Simulation summary

An O atom (bonded to 1 In, 2 Ga and 1 Zn; 2.78 Å from the defect) at interstitial H (charge -1; as a hydroxyl; nearest metals Zn at 2.3 Å, Ga at 2.3 Å, In at 2.6 Å, Ga at 2.7 Å and Ga at 3.2 Å) in InGaZnO4 in the amorphous phase was studied in DFT (r2SCAN) (remark: not checked against measurements; a learned potential made the glass; it may ionize in a larger cell; metals trap two of the electrons, and in HSE06 such forms are almost never as stable as charge +1; includes a lasting rearrangement of the glass; without the cell's charged background, about 0.2 eV higher per unit of positive charge; with the core hole its sign may differ), where its initial-state O 1s binding-energy shift (relative to its element's mean in the defect-free film) equals -0.06 eV and its initial-state O 1s binding-energy shift (relative to the same atom without the defect) equals -0.43 eV.